DFT results

r2SCAN meta-GGA predicts that YSc2HfRh4 [R-3m] has an elastic constant (C11) of 205 GPa, an elastic constant (C12) of 130 GPa, an elastic constant (C13) of 112 GPa, an elastic constant (C33) of 195 GPa, an elastic constant (C44) of 25.3 GPa and an elastic constant (C14) of -19.2 GPa. r2SCAN meta-GGA predicts that TlVO2(TeO3) [Pna21, no. 33] has an energy of formation of -1.72 eV per atom. r2SCAN meta-GGA predicts that Ba3V4O13 [C2/c, no. 15] has a bulk modulus of 46 GPa. r2SCAN meta-GGA gives Hf3VC2As2 [P3m1, no. 156] a log moment slope with log volume of 7.48 and a hydrostatic bulk modulus of 166 GPa.